{"compound": "orthorhombic MnNi2Ge2", "space_group": "Cmcm", "system": "(001) slab, 9.6 Å slab", "method": "LDA", "remark": "doubtful", "work function [eV]": 4.88}